Simulation summary

Hacac* → acac* + H* on the Co/Si-terminated CoSi₂(110) surface (Hacac: acetylacetone (enol), acac: acetylacetonate) was studied in RPBE//rev-vdW-DF2, where its energy of the transition state relative to the gas-phase reactant equals 0.70 eV.

Within ωB97X-D3(BJ), the gas-phase reaction SiBr₂(NH₂)₂ + NH₃ → SiBr(NH₂)₃ + HBr is found to have a Si-N distance (new bond in the first product) of 1.70 Å, a Si-N Mayer bond order (new bond in the first product) of 1.28, a Hirshfeld charge on the Si in the first product of 0.43 e, a H-Br distance (new bond in the second product) of 1.42 Å and a H-Br Mayer bond order (new bond in the second product) of 0.99.

An O atom (bonded to 3 In and 1 Zn; 3.67 Å from the defect) at an O vacancy holding one H (charge +1; as H on metal; the missing O was bonded to 4 In; nearest metals In at 2.0 Å, In at 2.4 Å, In at 2.4 Å, In at 2.9 Å and In at 3.4 Å) in amorphous oxide of In and Zn in the atomic ratio 5:1 was studied in LAK on r2SCAN geometries (remark: such values missed their lab check; a learned potential made the glass), where its quadrupole coupling C_Q of ¹⁷O equals 1.39 MHz.

Substitutional Sr on the Hf site complexed with substitutional Ba on the Hf site in baddeleyite-type hafnium oxide (global-minimum configuration found for each charge state) was studied in DD-r2SCAN (remark: the pair may not be bound; its two charges lie on unlike sites or axes; not checked against measurements), where its transition level above valence band (-2/-4) equals 2.55 eV, its pressure coefficient of the transition level's height above the valence band (-2/-4) equals -29 meV/GPa and its pressure coefficient of the transition level's depth below the conduction band (-2/-4) equals 37 meV/GPa.

An O atom (neighbours Ga at 1.88 Å (which has 4 O), In at 2.20 Å (5 O), In at 2.22 Å (6 O), In at 2.32 Å (6 O)) in a-InGaZnO (In:Ga:Zn = 4:1:1) (pristine, quenched model 7) was studied in LAK ΔSCF on r2SCAN geometries (remark: not checked against measurements; a learned potential made the glass), where its core-level O 1s binding-energy shift (relative to its element's mean in the defect-free film) equals 0.43 eV.

A Mn interstitial defect complexed with Ga on a lattice site in silicon (charge 0, spin 2, about Cs symmetry, nucleus: Si with 3 Si at 2.35 to 2.39 Å, 1 Ga at 2.47 Å and 1 Mn at 2.70 Å, 2.7 Å from the atom with the most spin, mean of 2 alike) was studied in PBEsol on HSE06 geometries (remark: the isotropic part lacks core polarization), where its isotropic ²⁹Si hyperfine coupling a equals -5.30 MHz and its axial ²⁹Si hyperfine coupling b (A∥ = a + 2b) equals -2.42 MHz.

Ti(HCl)Cp(NH)Cl2 adsorbed on N/Ti-terminated TiN(100) was studied in rev-vdW-DF2 (remark: a bond is so stretched that an adsorbate may be little more than its pieces; some starts fell apart, so it may be short-lived), where its shortest bond from adsorbate Ti to surface N equals 1.98 Å, its shortest bond from adsorbate Ti to surface Ti equals 2.81 Å, its shortest bond from adsorbate C to surface Ti equals 2.42 Å, its shortest bond from adsorbate Cl to surface Ti equals 2.49 Å, its shortest bond from adsorbate N to surface Ti equals 2.02 Å and its longest C-C bond length within the adsorbate equals 1.47 Å.

Substitutional Mg on the Al site complexed with substitutional Ga on the Al site in α-alumina (R3̄c, #167) (charge +1, spin 1, about C1 symmetry, nucleus: O with 3 Al at 1.88 to 2.06 Å and 1 Mg at 2.34 Å, with the most spin) was studied in r2SCAN on HSE06 geometries (remark: in a test radical the isotropic part was over 25% off the all-electron value), where its isotropic ¹⁷O hyperfine coupling a equals -39.5 MHz and its axial ¹⁷O hyperfine coupling b (A∥ = a + 2b) equals -47.5 MHz.

Within HSE06, Ga on Si's site in ZrSiO4 (I41/amd) (remark: the carriers may be the host's own; a charge may not be stable; the host's gap may be too narrow; not checked against measurements) is found to have a transition level above valence band (+1/0) of 0.32 eV and a transition level below conduction band (+1/0) of 6.14 eV.

Within LAK on r2SCAN geometries, an O atom (bonded to 1 Ga and 2 Zn; 3.29 Å from the defect) at interstitial H (charge -1; as a hydroxyl; nearest metals Ga at 2.4 Å, Ga at 2.6 Å, Zn at 2.7 Å, Ga at 2.8 Å and Ga at 2.8 Å) in amorphous oxide of Ga and Zn in the atomic ratio 1:1 (remark: such values missed their lab check; a learned potential made the glass; metals trap two of the electrons) is found to have a quadrupole coupling C_Q of ¹⁷O of 5.96 MHz.

a lone In ad-atom directly on AlN(101̄0), with no layer in between was studied in transition-state theory on HSE06//r2SCAN+rVV10 with r2SCAN+rVV10's prefactor (remark: the same calculation in r2SCAN+rVV10 missed its lab check on barriers), where its rate per path of hopping in the easiest direction (25 °C) equals 4e+09 s⁻¹, its rate per path of hopping in the easiest direction (100 °C) equals 1.3e+10 s⁻¹ and its rate per path of hopping in the easiest direction (250 °C) equals 5.3e+10 s⁻¹.

CH₂CH₂CO adsorbed on the Ir (100) facet was studied in RPBE//rev-vdW-DF2 (remark: the same calculation in rev-vdW-DF2 missed its lab check), where its formation energy (against CH4(g), H2O(g) and H2(g)) equals 3.46 eV.